Q: What does r2SCAN with HSE06 band edges give for an Ag_Ga center in zinc-blende GaAs (remark: spin-orbit coupling matters here, and is left out; a charge may not be stable; less sure for a partly filled d or f shell)?
A: The transition level above valence band (0/-1) is 0.36 eV and the transition level below conduction band (0/-1) is 0.99 eV.
Experiment gives GaAs (F-43m) a defect level above the valence band of 0.23 eV (for Ag, acceptor, substitutional, DLTS).

Q: What does dielectric-dependent range-separated hybrid r2SCAN give for W on Se's site beside a vacancy of Se in the same plane in free-standing monolayer 2H-WSe2 (remark: such values missed their lab check)?
A: The transition level above valence band (+2/+1) is -0.20 eV, the transition level below conduction band (+2/+1) is 2.78 eV, the transition level relative to the vacuum level (+2/+1) is -5.97 eV, the transition level above valence band (+1/0) is 0.65 eV, the transition level below conduction band (+1/0) is 1.93 eV and the transition level relative to the vacuum level (+1/0) is -5.12 eV.

Q: What does DFT-HSE06 give for O interstitial in amorphous Ga-Zn-O (Ga:Zn = 2:1) (at a site where it rests at charge 0 as a peroxide ion, with O bonded to Ga at 1.89 Å, Zn at 2.10 Å, and O bonded to Ga at 1.95 Å, Zn at 2.16 Å, Zn at 2.22 Å) (remark: a learned potential made the glass; not checked against measurements, and a related check on crystals missed; one site in one model; includes a lasting rearrangement of the glass)?
A: The transition level above valence band (0/-2) is 1.60 eV.

Task: estimate the DFT-HSE06 result for a Ge_Al center in wurtzite AlN [P63mc] (total spin moment of 1 μB in the 0 charge state and 0 μB in the -1 charge state) (remark: one charge is never the lowest (negative U)).
Answer: transition level above valence band (0/-1) 4.29 eV and transition level below conduction band (0/-1) 1.31 eV

Q: What does DD-r2SCAN give for a Pb_Hf center in monoclinic HfO2 [P21/c] (total spin moment of 1 μB in the -1 charge state and 0 μB in the -2 charge state) (remark: one charge is never the lowest (negative U))?
A: The transition level above valence band (-1/-2) is 3.53 eV and the transition level below conduction band (-1/-2) is 3.05 eV.

Task: estimate the r2SCAN+rVV10 result for S on Mo's site in free-standing monolayer MoS2 (2H) under 2% biaxial tension (remark: such values missed their lab check).
Answer: transition level above valence band (+1/0) -0.21 eV, transition level below conduction band (+1/0) 1.51 eV, transition level relative to the vacuum level (+1/0) -6.23 eV, transition level above valence band (0/-1) 1.19 eV, transition level below conduction band (0/-1) 0.11 eV and transition level relative to the vacuum level (0/-1) -4.83 eV

Task: estimate the DFT-HSE06 result for Re_Ti defect in a free-standing TiS3 monolayer (remark: a shallow level, mostly set by the cell's size; depends on the cell's size; such values missed their lab check).
Answer: transition level above valence band (+1/0) 0.81 eV, transition level below conduction band (+1/0) 0.28 eV and transition level relative to the vacuum level (+1/0) -4.96 eV

Q: What does r2SCAN with HSE06 band edges + a polaron self-interaction correction give for a P_N center in monoclinic ordered Sc0.125Al0.875N [Cm] (ordered compound, not a random alloy, Wyckoff site 2a, 4 × Al at d_avg = 1.94 Å) (remark: an unsure finite-size correction; may be too deep; the host's gap may be too narrow)?
A: The transition level above valence band (+6/+1) is 0.65 eV and the transition level below conduction band (+6/+1) is 4.70 eV.

Q: What does dielectric-dependent range-separated hybrid r2SCAN give for single Se adatom on a freestanding 1T-HfSe2 monolayer (remark: one charge is never the lowest in HSE06 (negative U); such values missed their lab check)?
A: The transition level above valence band (-1/-2) is 1.43 eV, the transition level below conduction band (-1/-2) is 0.62 eV and the transition level relative to the vacuum level (-1/-2) is -5.06 eV.

Task: estimate the DD-RSH-CAM result for a Fe_Si center in beta-Si3N4 (remark: not converged with the cell's size; less sure for a partly filled d or f shell; a charge may not be stable; the carriers may be the host's own; this method missed its lab check).
Answer: transition level above valence band (+2/+1) 0.17 eV and transition level below conduction band (+2/+1) 6.71 eV

Task: estimate the PBEsol on r2SCAN geometries result for an extra Cd atom in hydrogenated amorphous silicon carbonitride (SiCN:H) with 39% H (mean over cells' lowest sites) (remark: not checked against measurements; the glass is a bond-switching model).
Answer: transition level above valence band (+2/0) 0.63 eV

Q: What does DFT-HSE06 give for Zr on Ba's site in tetragonal BaTiO3 [P4mm] (remark: the perfect host is probably unstable at 0 K; less sure for a partly filled d or f shell; the host's gap is unsure)?
A: The transition level above valence band (+2/+1) is 3.27 eV and the transition level below conduction band (+2/+1) is 0.10 eV.

Q: What does HSE06 on r2SCAN geometries give for an extra Mo atom in hydrogenated amorphous silicon nitride (SiN:H) with 20% H (mean over cells' lowest sites) (remark: not checked against measurements; the glass is a bond-switching model; the guest binds to a flaw of the glass in some cells; charge or spin leaves the guest in some cells; inside a band)?
A: The transition level above valence band (+4/+3) is -0.03 eV.

Q: What does DD-RSH-CAM give for a Hf_Y center in monoclinic YAl3N4 [Cm] (chemically ordered alloy) (remark: spin-orbit coupling matters here, and is left out; less sure for a partly filled d or f shell; this method missed its lab check)?
A: The transition level above valence band (+1/0) is 4.19 eV and the transition level below conduction band (+1/0) is 0.08 eV.

Q: What does PBEsol on r2SCAN geometries give for interstitially incorporated Li in amorphous Si4O5N2 (most stable site in each amorphous cell, cell-averaged) (remark: not checked against measurements; a learned potential made the glass; charge or spin leaves the guest in some cells)?
A: The transition level above valence band (+1/0) is 2.69 eV.

Task: estimate the DFT-r2SCAN result for interstitially incorporated Cu in amorphous Y2O3 (most stable site in each amorphous cell, cell-averaged) (remark: not checked against measurements; a learned potential made the glass).
Answer: transition level above valence band (+2/+1) 1.29 eV

Q: What does DFT-HSE06 give for a Se_O center in B-Ta2O5 (8f site, 2-fold Ta coordination, ⟨d⟩ = 1.92 Å) (remark: the host's gap is unsure)?
A: The transition level above valence band (+4/+2) is 2.72 eV, the transition level below conduction band (+4/+2) is 2.04 eV, the transition level above valence band (+2/0) is 2.82 eV and the transition level below conduction band (+2/0) is 1.94 eV.

Task: estimate the r2SCAN+rVV10 + SOC result for the adsorbed S atom on suspended monolayer SnS with the puckered, black-phosphorus-like structure (remark: one charge is never the lowest in HSE06 (negative U); such values missed their lab check).
Answer: transition level above valence band (+1/0) -0.14 eV, transition level below conduction band (+1/0) 1.93 eV, transition level relative to the vacuum level (+1/0) -5.11 eV, transition level above valence band (0/-1) 1.51 eV, transition level below conduction band (0/-1) 0.28 eV and transition level relative to the vacuum level (0/-1) -3.46 eV

Q: What does DD-r2SCAN give for a Ga_Si center in α-quartz SiO2 (M_tot = 2 μ_B at q = +1, M_tot = 1 μ_B at q = 0, metastable state at q = 0)?
A: The transition level above valence band (+1/0) is 1.84 eV and the transition level below conduction band (+1/0) is 8.74 eV.

Task: estimate the G₀W₀@r2SCAN + r2SCAN relaxation energies result for a Ta_i center in alpha-quartz GeO2 (remark: a lower state may be missing; spin-orbit coupling matters here, and is left out; less sure for a partly filled d or f shell; an unsure finite-size correction; a charge may not be stable; the host's gap may be too narrow; the guest may have taken a host atom's site; not converged with the cell's size; not checked against measurements).
Answer: transition level above valence band (+5/+4) 1.59 eV and transition level above valence band (+4/+3) 1.26 eV

Q: What does r2SCAN with HSE06 band edges give for Mo on Y's site in cubic Y2O3 [Ia-3] (on the 8a site with 6 O neighbours at a mean 2.28 Å) (remark: less sure for a partly filled d or f shell; the carriers may be the host's own; a charge may not be stable; the host's gap may be too narrow)?
A: The transition level above valence band (0/-1) is 5.43 eV and the transition level below conduction band (0/-1) is 0.22 eV.

Q: What does DD-RSH-CAM give for a Sc_C center in 4H-SiC [P63mc] (substitutional site 2b, coordination number 4 with Si ligands, mean bond length at the site 1.88 Å) (remark: less sure for a partly filled d or f shell; a charge may not be stable; a lower state may be missing; this method missed its lab check)?
A: The transition level above valence band (+4/+3) is 0.11 eV and the transition level below conduction band (+4/+3) is 3.23 eV.

Q: What does dielectric-dependent range-separated hybrid r2SCAN give for the Ti_Mo-V_Se defect pair in a free-standing 2H-MoSe2 monolayer (remark: such values missed their lab check)?
A: The transition level above valence band (+1/0) is 0.23 eV, the transition level below conduction band (+1/0) is 2.21 eV, the transition level relative to the vacuum level (+1/0) is -5.76 eV, the transition level above valence band (0/-1) is 1.04 eV, the transition level below conduction band (0/-1) is 1.39 eV and the transition level relative to the vacuum level (0/-1) is -4.94 eV.

Q: What does dielectric-dependent range-separated hybrid r2SCAN give for Os on Mo's site in free-standing monolayer 2H-MoTe2 (remark: such values missed their lab check)?
A: The transition level above valence band (+2/+1) is 0.11 eV, the transition level below conduction band (+2/+1) is 1.79 eV, the transition level relative to the vacuum level (+2/+1) is -5.29 eV, the transition level above valence band (+1/0) is 0.75 eV, the transition level below conduction band (+1/0) is 1.15 eV and the transition level relative to the vacuum level (+1/0) is -4.65 eV.

Q: What does G₀W₀@r2SCAN + r2SCAN relaxation energies give for interstitial Cu in BN [F-43m] (remark: a lower state may be missing; not converged with the cell's size; less sure for a partly filled d or f shell; the host's gap may be too narrow; not checked against measurements)?
A: The transition level above valence band (+1/-1) is 4.45 eV.

Q: What does rev-vdW-DF2 give for Al_S in free-standing monolayer 2H-WS2 (remark: such values missed their lab check)?
A: The transition level above valence band (-1/-2) is 2.36 eV, the transition level below conduction band (-1/-2) is -0.50 eV and the transition level relative to the vacuum level (-1/-2) is -3.56 eV.

Task: estimate the DFT-HSE06 result for a S_O center in beta-Ga2O3 [C2/m] (Wyckoff position 4i, 3-fold coordinated by Ga, average bond length 1.91 Å) (remark: the host's gap may be too narrow).
Answer: transition level above valence band (+2/0) 1.56 eV and transition level below conduction band (+2/0) 2.66 eV

Q: What does DFT-HSE06 give for O2 at the Se site of a free-standing CdI2-type (1T) ZrSe2 monolayer (remark: a shallow level, mostly set by the cell's size; depends on the cell's size; one charge is never the lowest in HSE06 (negative U); such values missed their lab check)?
A: The transition level above valence band (-1/-2) is 0.43 eV, the transition level below conduction band (-1/-2) is 0.78 eV and the transition level relative to the vacuum level (-1/-2) is -5.75 eV.

Task: estimate the r2SCAN+rVV10 with HSE06 band edges + a hydrogenic model with r2SCAN's band mass result for a Hf_Ge center in α-GeTe (remark: spin-orbit coupling matters here, and is left out; less sure for a partly filled d or f shell; this method missed its lab check).
Answer: transition level above valence band (+2/+1) 0.72 eV, transition level below conduction band (+2/+1) 0.00 eV, transition level above valence band (+1/0) 0.72 eV and transition level below conduction band (+1/0) 0.00 eV

Task: estimate the G₀W₀@r2SCAN + r2SCAN relaxation energies result for a B_O center in cubic Dy2O3 [Ia-3] (remark: an unsure finite-size correction; a charge may not be stable; the host's gap may be too narrow; the carriers probably lie mostly on the host's atoms; not converged with the cell's size; not checked against measurements; 4f levels left out).
Answer: transition level above valence band (+5/+4) 2.71 eV and transition level above valence band (+4/+3) 2.69 eV

Q: What does DD-RSH-CAM give for interstitial H in ferroelectric LiNbO3 [R3c] (remark: a lower state may be missing; the carriers may be the host's own; a charge may not be stable; not checked against measurements)?
A: The transition level above valence band (0/-1) is 5.75 eV and the transition level below conduction band (0/-1) is 0.55 eV.

Q: What does DD-r2SCAN give for Zn_Si–B_Si in Si-I (total spin moment of 0 μB in the -1 charge state and 1 μB in the -2 charge state) (remark: the pair isn't bound at some charges)?
A: The transition level above valence band (-1/-2) is 0.77 eV and the transition level below conduction band (-1/-2) is 0.38 eV.